DFT results

Calculations on fluorite-type cobalt disilicide (-1.6% isotropic strain within the (001) plane) with DFT (PBEsol) yield a frequency of the lowest Γ-point optical mode (negative values denote imaginary frequencies) of 325.0 cm⁻¹. With PET-OMat-S (machine-learned potential), we obtain for orthorhombic MoZrHf₂O₈ in Pmm2 a frequency of the lowest Γ-point optical mode (negative values denote imaginary frequencies) of 53.89 cm⁻¹. Calculations on tetragonal HgCd₂Te₃ in I-4m2 (-0.8% isotropic strain within the (001) plane) with PET-OMAD-S (machine-learned potential) yield a frequency of the lowest Γ-point optical mode (negative values denote imaginary frequencies) of 21.78 cm⁻¹. Calculations on hexagonal PbSiC₂ in P6₃mc with DFT (PBEsol) yield a frequency of the lowest Γ-point optical mode (negative values denote imaginary frequencies) of 53.65 cm⁻¹. With PBE+D3(BJ), we obtain for hexagonal Rb₃Cl₂Br in P-6m2 a frequency of the lowest Γ-point optical mode (negative values denote imaginary frequencies) of 45.65 cm⁻¹. With MACE-MPA-0 (machine-learned potential), we obtain for orthorhombic GaCsOS in Pmm2 a frequency of the lowest Γ-point optical mode (negative values denote imaginary frequencies) of 28.41 cm⁻¹. Calculations on rhombohedral ordered In₀.₅Al₀.₅Sb in R3m (uniaxial [0001] strain of -2%) with SevenNet-0+D3(BJ) (machine-learned potential) yield a frequency of the lowest Γ-point optical mode (negative values denote imaginary frequencies) of 45.28 cm⁻¹. Calculations on α-BiB3O6 in C2 (+2.25% biaxial strain in the (100) plane) with DFT (PBE) yield a frequency of the lowest Γ-point optical mode (negative values denote imaginary frequencies) of 103.3 cm⁻¹. Calculations on rhombohedral Ti₂CaBaO₆ in R3m with DFT (PBE) yield a frequency of the lowest Γ-point optical mode (negative values denote imaginary frequencies) of -116.5 cm⁻¹. Calculations on hexagonal MoNi in P-6m2 with WC yield a frequency of the lowest Γ-point optical mode (negative values denote imaginary frequencies) of 163.9 cm⁻¹. With PBE+D4, we obtain for trigonal LiAgClBr in P3m1 (+3% isotropic strain within the (10-10) plane) a frequency of the lowest Γ-point optical mode (negative values denote imaginary frequencies) of -169.8 cm⁻¹. Calculations on hexagonal ordered Sn₀.₅Ge₀.₅ in P6₃mc (uniaxial [11-20] strain of +0.8%) with GFN1-xTB (tight binding) yield a frequency of the lowest Γ-point optical mode (negative values denote imaginary frequencies) of 27.46 cm⁻¹. Calculations on tetragonal TaAs (tantalum monoarsenide) in I4₁md with r2SCAN meta-GGA yield a frequency of the lowest Γ-point optical mode (negative values denote imaginary frequencies) of 123.3 cm⁻¹. Calculations on tetragonal platinous sulfide ((100) biaxial strain, ε∥ = +1.5%, ε⊥ = 0) with DFT (PBEsol) yield a frequency of the lowest Γ-point optical mode (negative values denote imaginary frequencies) of 104.4 cm⁻¹. Calculations on orthorhombic Ga₂InP₃ in C222 with DFT (PBEsol) yield a frequency of the lowest Γ-point optical mode (negative values denote imaginary frequencies) of 72.46 cm⁻¹. With PET-OMAD-S (machine-learned potential), we obtain for BiAs in R3m a frequency of the lowest Γ-point optical mode (negative values denote imaginary frequencies) of 103.3 cm⁻¹.